Relaxed structures from a DFT study of an ordered monolayer of the phosphonic acid C8H19O3P (R-PO(OH)2 → RPO3H* + H*, R = octyl, H* on a surface anion) on bare RuO2(110)

They can include metastable forms, forms that only their symmetry keeps from distorting, and reference structures, such as a clean host or a free molecule. Many lattices were held, and may come from another functional. Learned potentials proposed many of the starting structures, and made any amorphous part.

A slab (16 C, 38 H, 30 O, 2 P and 12 Ru atoms), relaxed in rev-vdW-DF2 with the first 12 atoms held:
98
Lattice="5.1393 -3.4846 0 3.544 5.2269 0 0 0 42" pbc="T T F"
O 2.57 -1.742 1
O 0 0 1
Ru 3.855 -2.614 2.229
O 4.937 -1.017 2.229
Ru 1.285 -0.871 2.229
O 2.367 0.725 2.229
Ru 4.342 0.871 2.229
O 6.316 1.017 2.229
Ru 1.772 2.613 2.229
O 3.747 2.759 2.229
O 2.57 -1.742 3.457
O 0 0 3.457
O 4.349 0.886 4.146
O 1.783 2.624 4.147
Ru 2.576 -1.733 5.395
O 4.546 -1.589 5.372
Ru 0.008 0.012 5.4
Ru 5.633 0.008 5.376
O 1.98 0.15 5.377
O 6.72 1.611 5.403
Ru 3.061 1.751 5.381
O 4.149 3.354 5.407
O 6.9 -0.861 6.628
O 4.353 0.861 6.622
O 5.175 -3.41 7.345
O 2.607 -1.698 7.322
Ru 4.361 0.936 8.547
O 3.783 2.818 8.46
Ru 3.887 -2.565 8.584
Ru 1.308 -0.825 8.571
O 2.405 0.753 8.579
O 6.331 1.043 8.582
Ru 1.819 2.648 8.563
O 4.973 -0.934 8.667
O 0.025 0.031 9.709
O 6.107 3.483 9.907
H 5.674 2.809 10.49
O 4.309 1.313 10.601
O 2.03 2.58 10.623
H 8.208 1.885 11.14
P 3.04 1.669 11.417
H 5.843 -0.943 11.57
O 2.187 0.441 11.846
O 7.621 2.022 11.972
O 5.176 -0.853 12.325
H 2.583 -0.346 12.472
H 4.176 3.411 12.583
P 4.288 -1.991 12.942
C 3.511 2.589 12.894
H 2.567 3.054 13.235
O 2.963 -1.369 13.326
H 5.141 1.401 13.681
H 0.915 0.375 14.031
C 4.161 1.775 14.024
H 3.549 0.885 14.256
C 5.111 -2.661 14.386
H 8.023 1.734 14.746
H 4.881 3.547 15.012
H 5.944 -0.797 15.121
C 4.343 2.626 15.285
C 5.375 -1.661 15.511
H 3.349 2.933 15.668
H 4.414 -1.259 15.884
H 6.085 1.56 15.993
H 1.97 0.776 16.254
C 5.121 1.926 16.4
H 4.575 1.026 16.742
C 1.009 1.163 16.65
H 0.449 0.273 16.998
H 2.395 -1.483 17.23
H 6.978 -0.51 17.497
C 5.399 2.846 17.59
C 6.419 -1.402 17.837
H 4.438 3.217 17.997
H 5.457 -1.025 18.236
H 7.167 1.825 18.316
H 3.015 1.009 18.543
C 6.204 2.2 18.718
C 2.056 1.384 18.952
H 5.667 1.308 19.095
H 1.495 0.487 19.274
H 3.484 -1.19 19.496
H 2.898 3.167 19.844
C 6.481 3.157 19.878
C 2.339 2.267 20.165
H 5.518 3.545 20.26
H 6.521 -0.846 20.582
H 4.698 -3.081 20.678
H 4.068 1.159 20.839
C 7.267 2.526 21.026
C 3.124 1.551 21.266
H 6.72 1.676 21.466
H 2.552 0.666 21.603
H 3.916 -1.973 21.83
H 4.033 3.326 22.156
C 3.435 2.45 22.462
H 2.509 2.829 22.924
H 4.002 1.913 23.238

A slab (16 C, 38 H, 30 O, 2 P and 12 Ru atoms), relaxed in rev-vdW-DF2 with the first 12 atoms held:
98
Lattice="5.1393 -3.4846 0 3.544 5.2269 0 0 0 42" pbc="T T F"
O 2.57 -1.742 1
O 0 0 1
Ru 3.855 -2.614 2.229
O 4.937 -1.017 2.229
Ru 1.285 -0.871 2.229
O 2.367 0.725 2.229
Ru 4.342 0.871 2.229
O 6.316 1.017 2.229
Ru 1.772 2.613 2.229
O 3.747 2.759 2.229
O 2.57 -1.742 3.457
O 0 0 3.457
O 6.905 -0.877 4.145
O 4.341 0.863 4.145
O 4.536 -1.607 5.403
Ru 5.624 -0.005 5.379
O 1.965 0.137 5.394
O 6.707 1.598 5.392
Ru 3.055 1.736 5.375
Ru 8.678 1.737 5.405
O 4.137 3.339 5.384
Ru 6.106 3.481 5.402
O 4.326 0.871 6.63
O 1.787 2.603 6.618
O 6.077 3.475 7.34
O 3.539 5.195 7.345
O 4.915 -1.06 8.476
O 6.334 0.997 8.523
Ru 1.751 2.577 8.545
O 2.384 0.706 8.606
Ru 4.364 0.826 8.568
Ru 7.381 2.602 8.551
O 3.72 2.703 8.639
Ru 4.812 4.328 8.588
O 2.58 -1.732 9.786
O 8.632 1.732 9.818
O 6.635 -0.964 10.527
O 4.646 0.695 10.623
H 8.133 1.408 10.639
H 2.609 -1.445 10.829
P 5.925 0.126 11.381
H 4.191 1.95 11.437
O 6.877 1.282 11.722
O 3.845 2.712 12.021
O 2.4 -0.996 12.132
H 4.761 -1.544 12.62
H 8.038 1.313 12.749
C 5.311 -0.633 12.9
P 4.758 3.663 12.872
H 4.551 0.069 13.287
O 3.736 4.773 13.348
H 1.88 1.727 13.605
C 6.402 -0.907 13.941
H 7.075 -0.039 14.006
H 6.078 2.128 14.092
C 5.233 2.783 14.37
H 4.378 2.131 14.627
H 2.887 -0.898 15.319
H 5.292 -2.106 15.381
C 5.87 -1.164 15.353
H 5.172 -0.35 15.634
C 5.597 3.65 15.576
H 4.737 4.291 15.843
H 2.544 1.43 16.139
H 2.488 3.197 16.248
C 1.874 2.281 16.372
H 6.878 2.176 16.506
C 5.986 2.78 16.77
H 5.173 2.053 16.968
C 6.564 -1.297 17.829
H 3.53 -0.917 17.84
H 5.98 -2.227 17.98
C 2.724 -1.649 18.039
H 5.872 -0.46 18.049
H 1.828 -1.054 18.306
H 3.279 1.387 18.614
H 3.174 3.154 18.658
C 2.587 2.227 18.822
H 7.546 2.087 18.945
C 6.664 2.698 19.223
H 5.849 1.978 19.433
H 4.248 -1.011 20.261
C 2.143 2.166 20.284
H 1.547 1.247 20.442
C 3.438 -1.731 20.485
H 6.6 -0.472 20.488
H 2.557 -1.12 20.766
H 3.982 1.339 21.116
H 3.905 3.117 21.149
C 3.308 2.198 21.271
H 8.249 1.99 21.374
C 3.85 -2.6 21.672
H 6.57 1.932 21.919
H 2.958 2.163 22.315
H 5.076 -1.112 22.69
C 4.225 -1.78 22.905
H 3.382 -1.147 23.229
H 4.509 -2.422 23.752

A slab (16 C, 38 H, 30 O, 2 P and 12 Ru atoms), relaxed in rev-vdW-DF2 with the first 12 atoms held:
98
Lattice="5.1393 -3.4846 0 3.544 5.2269 0 0 0 42" pbc="T T F"
O 2.57 -1.742 1
O 0 0 1
Ru 3.855 -2.614 2.229
O 4.937 -1.017 2.229
Ru 1.285 -0.871 2.229
O 2.367 0.725 2.229
Ru 4.342 0.871 2.229
O 6.316 1.017 2.229
Ru 1.772 2.613 2.229
O 3.747 2.759 2.229
O 2.57 -1.742 3.457
O 0 0 3.457
O 4.328 0.854 4.143
O 1.764 2.595 4.145
O 4.533 -1.616 5.409
Ru 5.621 -0.012 5.371
O 1.962 0.128 5.413
O 6.701 1.589 5.365
Ru 3.05 1.732 5.376
O 4.136 3.329 5.372
Ru 6.106 3.471 5.398
Ru 3.533 5.211 5.403
O 6.899 -0.865 6.622
O 4.357 0.864 6.614
O 8.61 1.657 7.35
O 6.074 3.411 7.325
O 2.315 0.65 8.432
Ru 4.279 0.809 8.533
O 4.909 -1.06 8.561
Ru 1.746 2.535 8.553
Ru 7.352 2.547 8.595
O 3.725 2.695 8.595
Ru 4.785 4.299 8.578
O 6.242 0.932 8.679
O 3.526 5.197 9.713
O 2.575 -1.73 9.922
H 3.047 -1.028 10.446
O 3.869 0.665 10.579
O 1.863 2.313 10.624
H 4.953 -3.052 11.217
H 6.609 0.156 11.405
P 3.103 1.734 11.395
O 3.933 3.005 11.755
O 6.23 0.938 11.924
O 4.69 -2.653 12.118
H 4.818 2.966 12.332
H 2 0.055 12.706
P 6.978 1.957 12.841
C 2.519 0.999 12.931
O 5.982 3.032 13.215
H 1.754 1.705 13.304
H 4.246 -0.078 13.661
C 3.63 0.785 13.968
H 4.296 1.662 13.989
H 3.277 3.939 14.004
C 7.556 1.077 14.305
H 6.733 0.393 14.583
H 5.199 -2.584 15.233
C 3.104 0.579 15.389
H 2.523 -0.361 15.451
C 7.916 1.96 15.501
H 2.406 1.403 15.642
H 7.052 2.599 15.761
H 4.92 -0.282 16.203
H 4.858 1.488 16.254
C 4.247 0.575 16.408
H 4.06 3.981 16.448
C 3.175 4.595 16.709
H 7.498 0.394 16.93
H 0.744 0.91 17.737
C 3.795 0.527 17.865
C 5.069 -3.291 17.957
H 3.208 -0.396 18.043
H 3.106 1.372 18.06
H 4.181 -2.677 18.21
H 5.646 -0.256 18.674
H 5.544 1.512 18.671
C 4.956 0.59 18.859
H 4.741 3.947 18.907
C 3.858 4.567 19.164
H 3.04 3.855 19.385
H 1.436 0.883 20.175
C 4.508 0.569 20.32
C 0.623 0.169 20.408
H 3.913 -0.347 20.502
H 3.823 1.419 20.499
H 4.88 -2.698 20.666
H 6.347 -0.23 21.178
H 6.265 1.548 21.162
C 5.67 0.63 21.309
H 5.432 3.922 21.353
C 1.022 -0.67 21.622
H 3.744 3.86 21.869
H 5.319 0.623 22.353
H 2.21 0.858 22.627
C 1.367 0.181 22.843
H 5.648 -2.679 23.143
H 1.647 -0.44 23.707

A slab (16 C, 38 H, 42 O, 2 P and 18 Ru atoms), relaxed in rev-vdW-DF2 with the first 18 atoms held:
116
Lattice="-1.5952 8.7116 0 -6.1137 -3.4846 0 0 0 42" pbc="T T F"
O 0 0 1
O -2.569 1.742 1
O -5.139 3.484 1
O -6.316 -1.017 2.229
Ru -4.341 -0.871 2.229
O -2.367 -0.726 2.229
Ru -1.285 0.871 2.229
O -4.937 1.017 2.229
Ru -3.854 2.613 2.229
O -2.772 4.21 2.229
Ru -6.424 4.356 2.229
Ru -0.797 4.356 2.229
O -5.341 5.952 2.229
Ru -3.367 6.098 2.229
O -1.393 6.244 2.229
O 0 0 3.457
O -2.569 1.742 3.457
O -5.139 3.484 3.457
O -4.332 -0.859 4.145
O -6.902 0.886 4.142
O -3.357 6.112 4.145
Ru -6.105 -3.473 5.398
Ru -3.051 -1.735 5.374
O -1.963 -0.128 5.405
Ru -5.621 0.013 5.373
O -4.532 1.611 5.402
Ru -2.559 1.756 5.404
O -0.59 1.895 5.371
O -7.098 3.353 5.406
Ru -5.127 3.494 5.405
O -3.159 3.638 5.373
Ru -2.073 5.236 5.374
O -5.728 5.376 5.38
O -4.346 -0.857 6.613
O -0.804 4.353 6.626
O -3.349 6.099 6.62
O -6.082 -3.426 7.333
O -2.515 1.818 7.337
O -5.096 3.523 7.341
Ru -4.29 -0.81 8.536
O -2.326 -0.658 8.48
O -4.888 1.066 8.513
O -5.334 5.995 8.546
Ru -3.371 6.16 8.542
O -1.399 6.292 8.547
O -6.262 -0.937 8.636
Ru -6.87 0.937 8.561
Ru -1.229 0.927 8.588
Ru -3.801 2.663 8.58
Ru -6.423 4.396 8.562
O -2.736 4.282 8.662
O -6.061 -3.43 9.749
O -2.511 1.791 9.821
O -5.158 3.465 9.869
H -5.625 2.756 10.395
O -4.066 -0.767 10.584
O -6.606 1.241 10.568
O -3.651 6.296 10.616
H -2.148 2.233 10.745
H -6.722 5.568 11.013
P -3.335 -1.887 11.356
H -2.702 5.619 11.665
O -5.954 5.669 11.678
O -1.581 2.776 11.862
P -1.051 4.196 11.92
O -2.138 5.233 12.418
H -2.338 7.858 12.47
H -1.828 0.536 12.626
H -5.092 2.827 12.589
H -5.02 0.278 12.715
C -2.78 -1.393 12.987
C -1.579 -0.446 13.062
C -5.858 0.854 13.138
H -3.656 -0.983 13.517
C -5.408 2.275 13.494
H -4.139 6.362 13.49
H -6.256 2.839 13.924
H -6.205 0.322 14.042
H -3.389 1.715 13.996
H -3.478 4.208 14.125
H -6.182 -1.916 14.206
H -6.758 5.358 14.159
C -1.142 -0.278 14.52
C -4.243 2.222 14.483
C -6.012 -2.893 14.697
C -3.774 3.584 14.987
H -2.547 7.434 14.955
H -1.977 0.153 15.105
H -4.531 1.592 15.349
H -1.796 2.863 15.445
H -4.609 4.109 15.491
H -1.68 5.37 15.554
H -4.559 -0.831 15.891
C -2.592 3.448 15.947
H -5.135 6.438 15.861
C -5.646 -2.683 16.167
C -4.405 -1.816 16.377
C -2.004 4.774 16.429
H -7.084 5.044 16.648
H -0.39 1.261 16.697
H -2.9 2.845 16.824
H -6.167 0.482 16.875
H -2.791 5.369 16.932
H -5.936 2.996 16.998
C -6.936 1.097 17.381
H -1.971 -1.018 17.551
H -3.102 0.35 17.619
C -4.057 -1.598 17.85
C -6.31 2.408 17.853
C -2.88 -0.642 18.049
H -1.155 3.99 18.254
H -5.425 6.136 18.316
H -4.946 -1.208 18.379
H -7.045 3.031 18.388
H -5.461 2.231 18.533
H -2.645 -0.5 19.116

A slab (16 C, 38 H, 42 O, 2 P and 18 Ru atoms), relaxed in rev-vdW-DF2 with the first 18 atoms held:
116
Lattice="-1.5952 8.7116 0 -6.1137 -3.4846 0 0 0 42" pbc="T T F"
O 0 0 1
O -2.569 1.742 1
O -5.139 3.484 1
O -6.316 -1.017 2.229
Ru -4.341 -0.871 2.229
O -2.367 -0.726 2.229
Ru -1.285 0.871 2.229
O -4.937 1.017 2.229
Ru -3.854 2.613 2.229
O -2.772 4.21 2.229
Ru -6.424 4.356 2.229
Ru -0.797 4.356 2.229
O -5.341 5.952 2.229
Ru -3.367 6.098 2.229
O -1.393 6.244 2.229
O 0 0 3.457
O -2.569 1.742 3.457
O -5.139 3.484 3.457
O -4.349 -0.882 4.145
O -0.807 4.342 4.145
O -3.375 6.085 4.142
O -1.978 -0.152 5.373
Ru -5.631 -0.007 5.374
O -4.549 1.594 5.38
Ru -2.577 1.732 5.399
O -0.605 1.871 5.404
O -7.118 3.332 5.374
Ru -5.15 3.476 5.405
O -3.179 3.617 5.406
Ru -2.09 5.218 5.375
O -5.746 5.36 5.401
Ru -4.656 6.957 5.373
Ru -1.605 8.699 5.404
O -4.336 -0.884 6.612
O -0.815 4.355 6.621
O -3.357 6.102 6.627
O -2.594 1.688 7.336
O -5.178 3.45 7.34
O -1.647 8.639 7.336
O -6.35 -1.081 8.486
Ru -4.387 -0.927 8.535
O -4.938 0.979 8.54
Ru -0.787 4.297 8.543
O -5.39 5.907 8.508
O -2.416 -0.801 8.631
Ru -1.335 0.818 8.59
Ru -3.85 2.579 8.561
O -2.76 4.166 8.552
Ru -6.474 4.309 8.58
Ru -3.407 6.035 8.561
O -1.427 6.175 8.663
O -2.613 1.697 9.75
O -1.649 8.662 9.824
O -5.117 3.507 9.864
H -4.658 4.213 10.402
O -4.583 -0.949 10.586
O -6.604 0.682 10.616
O -3.707 5.736 10.565
H -1.998 8.196 10.744
H -3.539 1.438 11.006
P -5.317 0.169 11.355
O -4.301 1.331 11.68
H -1.486 4.767 11.656
P -3.111 6.22 11.919
O -2.506 7.61 11.867
H -1.603 2.235 12.313
O -2.082 5.118 12.402
H -5.643 4.454 12.538
H -0.354 1.082 12.794
H -3.556 -1.855 12.902
C -5.865 -0.324 12.986
C -0.805 2.054 13.055
C -4.384 6.117 13.176
H -6.249 0.61 13.437
H -4.198 3.966 13.445
C -4.998 4.727 13.394
H -4.964 -0.59 13.561
H -3.084 0.74 13.939
H -3.905 6.473 14.106
H -7.035 2.984 14.15
C -1.411 2 14.461
H -1.679 -0.133 14.565
H -1.994 2.926 14.634
H -6.646 5.425 14.617
C -2.291 0.777 14.708
C -5.821 4.689 14.683
C -6.401 3.311 14.994
H -5.576 2.573 15.064
H -0.595 2.01 15.21
H -5.184 5.019 15.528
H -4.52 -0.62 15.698
H -2.443 5.169 15.738
C -2.911 0.774 16.106
H -3.568 1.658 16.216
H -1.878 7.563 16.243
H -3.048 -1.375 16.317
C -7.213 3.291 16.289
C -3.704 -0.49 16.434
H -0.995 4.632 16.597
C -1.765 5.43 16.576
H -2.109 0.899 16.86
H -6.56 3.564 17.14
H -3.957 3.839 17.342
H -5.891 -1.936 17.453
C -4.3 -0.492 17.842
C -2.548 5.412 17.89
H -3.295 6.228 17.878
H -4.973 0.38 17.951
H -5.995 6.053 18.092
C -5.061 -1.779 18.162
H -2.517 3.252 18.202
C -3.246 4.078 18.152
H -3.489 -0.345 18.579
H -1.86 5.643 18.724
H -3.808 4.089 19.099
H -5.487 -1.759 19.178

A slab (16 C, 38 H, 42 O, 2 P and 18 Ru atoms), relaxed in rev-vdW-DF2 with the first 18 atoms held:
116
Lattice="7.7089 -5.2269 0 3.544 5.2269 0 0 0 42" pbc="T T F"
O 5.139 -3.485 1
O 2.57 -1.742 1
O 0 0 1
Ru 6.424 -4.356 2.229
O 7.507 -2.76 2.229
Ru 3.855 -2.614 2.229
O 4.937 -1.017 2.229
Ru 1.285 -0.871 2.229
Ru 6.911 -0.871 2.229
O 8.886 -0.725 2.229
O 2.367 0.725 2.229
Ru 4.342 0.871 2.229
O 6.316 1.017 2.229
Ru 1.772 2.613 2.229
O 3.747 2.759 2.229
O 5.139 -3.485 3.457
O 2.57 -1.742 3.457
O 0 0 3.457
O 9.484 -2.604 4.147
O 6.916 -0.865 4.144
O 4.349 0.877 4.146
Ru 5.145 -3.477 5.411
O 7.114 -3.336 5.389
Ru 2.579 -1.738 5.406
Ru 8.197 -1.733 5.38
O 4.548 -1.596 5.388
O 9.285 -0.134 5.398
Ru 0.005 0.008 5.395
Ru 5.635 0.002 5.378
O 1.977 0.144 5.387
O 6.719 1.604 5.398
Ru 3.06 1.747 5.374
O 4.149 3.348 5.399
O 9.469 -2.606 6.62
O 6.912 -0.866 6.64
O 4.356 0.866 6.616
O 7.712 -5.196 7.322
O 2.612 -1.739 7.344
O 5.149 -3.46 7.363
Ru 1.282 -0.864 8.524
O 2.356 0.731 8.515
Ru 4.326 0.909 8.539
O 3.764 2.792 8.463
Ru 6.439 -4.338 8.571
O 7.529 -2.723 8.61
Ru 3.876 -2.6 8.601
O 4.953 -0.973 8.633
Ru 6.928 -0.84 8.591
O 8.899 -0.71 8.558
O 6.304 1.039 8.586
Ru 1.797 2.635 8.551
O 5.177 -3.5 9.822
O 0.033 0.003 9.783
O 6.079 3.505 9.808
O 7.039 -0.726 10.573
H 0.543 0.271 10.642
O 4.112 1.085 10.572
O 2.044 2.654 10.567
H 2.614 -1.245 10.68
H 5.587 -3.298 10.776
H 4.599 -0.187 11.31
P 2.757 1.487 11.318
O 1.854 0.267 11.475
P 6.369 -1.387 11.807
O 4.806 -1.071 11.771
O 6.491 -2.894 11.893
H 5.243 2.716 12.363
H 9.06 -0.279 12.556
H 4.109 3.976 12.857
H 6.659 0.593 12.987
C 3.304 1.958 12.96
C 4.451 2.957 13.095
C 6.99 -0.441 13.207
H 3.595 0.984 13.398
C 8.493 -0.446 13.489
H 2.406 2.283 13.513
H 8.786 -1.437 13.879
H 7.385 -4.373 14.027
H 3.384 -1.401 14.014
H 6.418 -0.774 14.091
H 8.554 1.621 14.085
C 8.836 0.64 14.512
C 5.035 2.904 14.508
H 2.161 -0.28 14.633
H 5.433 1.888 14.696
C 2.583 -1.293 14.772
C 6.761 -4.546 14.925
H 4.218 3.043 15.243
H 10.603 -0.303 15.339
H 8.207 0.498 15.414
H 6.753 -2.474 15.536
H 1.454 1.933 15.601
H 5.053 -0.435 15.743
C 7.032 -3.458 15.965
C 3.175 -1.416 16.175
H 3.61 -2.427 16.301
H 3.806 0.645 16.375
C 8.475 -3.398 16.464
C 4.238 -0.367 16.491
H 6.358 -3.608 16.832
H 2.36 -1.342 16.923
H 8.49 -1.292 16.94
H 1.03 0.867 16.946
H 3.173 3.124 17.179
C 8.72 -2.249 17.445
H 6.726 0.488 17.461
C 4.835 -0.508 17.892
H 5.266 -1.521 18
C 2.437 3.018 17.993
H 5.483 1.561 18.137
C 5.902 0.544 18.192
H 8.002 -2.329 18.282
H 2.68 2.089 18.537
H 4.022 -0.441 18.639
H 10.291 -1.365 18.686
H 6.337 0.411 19.195

A slab (16 C, 38 H, 42 O, 2 P and 18 Ru atoms), relaxed in rev-vdW-DF2 with the first 18 atoms held:
116
Lattice="-1.5952 8.7116 0 -6.1137 -3.4846 0 0 0 42" pbc="T T F"
O 0 0 1
O -2.569 1.742 1
O -5.139 3.484 1
O -6.316 -1.017 2.229
Ru -4.341 -0.871 2.229
O -2.367 -0.726 2.229
Ru -1.285 0.871 2.229
O -4.937 1.017 2.229
Ru -3.854 2.613 2.229
O -2.772 4.21 2.229
Ru -6.424 4.356 2.229
Ru -0.797 4.356 2.229
O -5.341 5.952 2.229
Ru -3.367 6.098 2.229
O -1.393 6.244 2.229
O 0 0 3.457
O -2.569 1.742 3.457
O -5.139 3.484 3.457
O -4.332 -0.856 4.143
O -6.9 0.886 4.139
O -3.352 6.117 4.141
Ru -6.1 -3.471 5.398
Ru -3.048 -1.73 5.368
O -1.96 -0.123 5.417
Ru -5.623 0.012 5.369
O -4.536 1.613 5.402
Ru -2.565 1.761 5.406
O -0.595 1.896 5.379
O -7.097 3.355 5.405
Ru -5.127 3.499 5.401
O -3.159 3.643 5.363
Ru -2.07 5.237 5.367
O -5.725 5.38 5.368
O -4.347 -0.855 6.604
O -0.804 4.356 6.625
O -3.348 6.088 6.607
O -6.054 -3.423 7.339
O -2.535 1.838 7.347
O -5.091 3.542 7.334
O -2.331 -0.659 8.435
Ru -4.289 -0.818 8.52
O -4.883 1.064 8.522
Ru -3.325 6.178 8.518
O -1.358 6.288 8.549
O -6.26 -0.942 8.626
Ru -6.858 0.931 8.559
Ru -1.231 0.928 8.577
Ru -3.825 2.685 8.61
Ru -6.391 4.406 8.603
O -5.28 6.004 8.56
O -2.731 4.291 8.686
O -6.08 -3.436 9.672
O -2.533 1.757 9.809
O -5.165 3.525 10.044
H -5.647 2.747 10.447
O -4.106 -0.91 10.556
O -6.558 1.167 10.596
O -3.41 6.519 10.587
H -2.113 2.171 10.761
H -5.25 4.84 11.303
P -3.099 -1.75 11.361
H -2.608 5.586 11.593
O -1.507 2.61 11.82
P -1.048 4.058 11.898
O -5.357 5.626 11.917
O -2.232 5.013 12.338
H -0.606 -0.25 12.425
H -3.064 0.253 12.559
H -4.537 2.205 12.6
C -2.688 -0.755 12.808
H -5.26 -0.087 13.151
C -5.993 0.727 13.249
H -6.058 2.901 13.194
C -1.224 -0.626 13.26
C -5.319 2.098 13.376
H -3.307 -1.148 13.635
H -2.418 7.103 13.559
H -5.277 -2.407 14.129
H -1.653 1.299 14.124
H -6.593 0.509 14.153
H -3.143 3.666 14.164
C -1.172 0.352 14.436
H -4.652 4.459 14.591
C -4.701 2.302 14.762
C -3.972 3.638 14.892
C -5.885 -2.818 14.956
H -4.001 1.474 14.983
H -1.784 -0.052 15.268
H -6.975 4.962 15.276
H -5.504 2.235 15.522
H -1.799 5.2 15.702
H -3.979 -0.952 15.804
H -6.506 -0.933 15.809
C -5.932 -1.827 16.122
H -3.301 6.059 16.053
C -3.435 3.91 16.296
C -2.66 5.225 16.4
C -4.566 -1.381 16.639
H -2.78 3.075 16.613
H -3.996 -2.262 16.994
H -0.393 1.214 16.957
H -4.274 3.926 17.02
H -6.595 3.318 17.266
H -5.253 0.519 17.399
H -2.728 0.603 17.437
H -1.99 7.684 17.591
C -4.664 -0.345 17.761
C -2.161 5.522 17.814
C -1.374 6.828 17.912
H -1.533 4.68 18.162
C -3.302 0.138 18.256
H -3.027 5.558 18.501
H -5.238 -0.776 18.602
H -2.702 -0.7 18.65
H -7.15 3.541 18.942
H -3.401 0.887 19.057

A slab (8 C, 19 H, 27 O, 1 P and 12 Ru atoms), relaxed in rev-vdW-DF2 with the first 12 atoms held:
67
Lattice="5.1393 -3.4846 0 3.544 5.2269 0 0 0 42" pbc="T T F"
O 2.57 -1.742 1
O 0 0 1
Ru 3.855 -2.614 2.229
O 4.937 -1.017 2.229
Ru 1.285 -0.871 2.229
O 2.367 0.725 2.229
Ru 4.342 0.871 2.229
O 6.316 1.017 2.229
Ru 1.772 2.613 2.229
O 3.747 2.759 2.229
O 2.57 -1.742 3.457
O 0 0 3.457
O 6.916 -0.858 4.141
O 4.351 0.877 4.143
Ru 2.574 -1.732 5.399
O 4.547 -1.596 5.384
Ru 0.006 0.007 5.399
Ru 5.628 0.007 5.373
O 1.973 0.152 5.371
O 6.718 1.61 5.407
Ru 3.063 1.747 5.366
O 4.146 3.351 5.396
O 4.33 0.882 6.619
O 1.782 2.596 6.606
O 2.584 -1.67 7.348
O 0.034 0.03 7.334
Ru 6.94 -0.818 8.521
O 6.339 1.059 8.453
Ru 3.86 -2.578 8.581
O 4.984 -1.008 8.562
Ru 1.306 -0.828 8.625
Ru 4.378 0.884 8.555
O 3.764 2.769 8.591
O 2.397 0.801 8.661
O 2.594 -1.716 9.675
O 8.647 1.742 10.034
H 8.122 0.985 10.426
O 6.947 -0.367 10.593
O 4.555 0.7 10.584
H 5.18 -2.282 11.171
P 5.613 -0.116 11.362
O 5.067 -1.523 11.837
H 6.195 2.716 11.858
H 4.583 2.456 12.508
C 5.656 2.309 12.729
C 5.93 0.805 12.876
H 2.755 -0.23 12.968
H 6.979 0.61 13.162
H 1.143 -0.478 13.644
H 5.299 0.361 13.666
C 2.221 -0.636 13.85
C 6.053 3.095 13.975
H 3.589 -2.277 14.169
H 2.903 2.06 14.166
H 1.281 1.809 14.826
H 5.521 2.692 14.86
C 2.356 1.637 15.032
C 2.617 0.134 15.109
H 3.692 -0.04 15.319
H 3.074 4.342 15.404
H 2.073 -0.285 15.978
H 6.584 0.622 16.075
C 7.652 0.401 16.237
C 2.759 2.38 16.307
H 3.829 2.188 16.514
H 7.961 0.909 17.164
H 2.204 1.953 17.163

A slab (8 C, 19 H, 27 O, 1 P and 12 Ru atoms), relaxed in rev-vdW-DF2 with the first 12 atoms held:
67
Lattice="0.9744 6.9692 0 -5.1393 3.4846 0 0 0 42" pbc="T T F"
O 0 0 1
O -2.569 1.742 1
Ru -1.285 0.871 2.229
O -0.202 2.467 2.229
Ru -3.854 2.613 2.229
O -2.772 4.21 2.229
Ru -0.797 4.356 2.229
Ru -3.367 6.098 2.229
O -1.393 6.244 2.229
O -3.962 7.986 2.229
O 0 0 3.457
O -2.569 1.742 3.457
O -0.801 4.356 4.141
O -3.366 6.094 4.141
Ru -0.002 0.001 5.409
O -0.598 1.883 5.4
Ru 0.487 3.486 5.37
O -3.17 3.622 5.405
Ru -2.083 5.225 5.374
O -0.997 6.826 5.385
O -3.566 8.571 5.393
Ru -1.594 8.709 5.408
O -0.785 4.349 6.625
O -3.378 6.106 6.617
O 0.941 6.95 7.35
O -1.602 8.671 7.35
O -2.803 4.162 8.471
Ru -3.368 6.061 8.546
O -1.396 6.241 8.53
O -0.206 2.465 8.599
Ru -0.831 4.344 8.563
Ru -0.316 7.832 8.594
O -3.993 7.939 8.623
Ru -2.916 9.531 8.555
O -1.63 8.724 9.839
O -4.143 10.424 9.838
O -3.216 5.91 10.515
O -1.024 4.45 10.557
H -2.541 2.283 10.695
H -4.645 3.708 10.694
P -2.334 4.881 11.325
O -3.17 3.647 11.665
H -0.879 6.396 12.383
H -3.283 7.358 12.389
C -1.772 5.851 12.743
C -2.827 6.846 13.253
H -1.43 5.158 13.531
H -3.634 9.437 13.627
H -1.375 8.384 13.684
H -3.645 6.301 13.758
C -2.235 7.901 14.188
C -3.254 8.979 14.559
H 0.094 1.154 14.84
H -2.774 3.555 14.942
H -1.831 7.426 15.103
H -4.121 8.513 15.064
C -3.65 3.106 15.45
C -4.657 4.206 15.783
H -0.36 3.373 16.032
H -3.2 5.761 16.14
H -0.393 0.276 16.295
H -3.266 2.661 16.388
C -4.078 5.324 16.651
C 0.044 2.936 16.961
H -0.811 2.535 17.53
H 0.488 3.753 17.551
H -3.696 4.892 17.595
